First-principles data

With transition-state theory on RPBE//r²SCAN+rVV10, we obtain for the reaction Al-O-H* + Zr(NMe2)4 → Al-O-Zr(NMe2)3* + HNMe2 (next cycle's ligand exchange; following O-H* + AlMe3 → O-AlMe2* + CH4 and then O-AlMe2* + H2O → O-AlMe(OH)* + CH4 and then O-AlMe(OH)* + H2O → O-Al(OH)2* + CH4; the grafted Al is bonded to one O and one OH of the surface) on OH-terminated α-cristobalite SiO2(101) with 4.9 OH nm⁻² as single silanols (slab area 1.63 nm² per cell) (remark: r2SCAN+rVV10 missed its lab check on barriers; a lower path may exist; other bonds change too; the starting surface has a lower form) a log10(k/s⁻¹) from the adsorbed state at 100 °C of 6.7, a log10(k/s⁻¹) from the adsorbed state at 200 °C of 8.1, a log10(k/s⁻¹) from the adsorbed state at 300 °C of 9.0 and a log10(k/s⁻¹) from the adsorbed state at 400 °C of 9.6. Calculations on the reaction N-H* + Ge(OEt)4 → N-Ge(OEt)3* + EtOH (first ligand exchange) on β-Si3N4(0001) surface with 6.0 NH2/nm² and 6.0 NH/nm² (slab area 1.50 nm² per cell) with transition-state theory on HSE06-D3(BJ)//r²SCAN+rVV10 with a ωB97M-V cluster correction (remark: r2SCAN+rVV10 missed its lab check on barriers) yield a log10(k/s⁻¹) from the adsorbed state at 100 °C of 5.2, a log10(k/s⁻¹) from the adsorbed state at 200 °C of 6.9, a log10(k/s⁻¹) from the adsorbed state at 300 °C of 7.9 and a log10(k/s⁻¹) from the adsorbed state at 400 °C of 8.7. Calculations on the reaction Si-H* + SiH3(NiPr2) → Si-NiPr2* + SiH4 (ligand's swap with surface hydrogen) on Si(100)-(2×1), with one H on each dimer atom (1.18 nm² cell) with transition-state theory on HSE06-D3(BJ)//r²SCAN+rVV10 with a ωB97M-V cluster correction (remark: not checked against measurements; a higher saddle may lie on the way) yield a log10(k/s⁻¹) from the adsorbed state at 100 °C of -10.7, a log10(k/s⁻¹) from the adsorbed state at 200 °C of -5.9, a log10(k/s⁻¹) from the adsorbed state at 300 °C of -2.7 and a log10(k/s⁻¹) from the adsorbed state at 400 °C of -0.5. With transition-state theory on HSE06-D3(BJ)//r²SCAN+rVV10, we obtain for the etch step *OH + *OH → *O + H2O(g) (H2O forming from OH and a neighbouring OH; once the site has reacted with 2 HCl) on bare a-Al2O3 (reacting O (initial bonds H 0.97, Al 1.85, Al 1.88, Al 2.40 Å, 0.97 Å bond broken), 1.11 nm² cell area) (remark: not checked against measurements; one patch of a glass that a learned potential made; the initial surface may have a lower form; the products lie above the transition state) a log10 rate constant for passage through the transition state (s⁻¹, T = 25 °C) of -11.3, a log10 rate constant for passage through the transition state (s⁻¹, T = 250 °C) of -0.7 and a log10 rate constant for passage through the transition state (s⁻¹, T = 600 °C) of 4.9.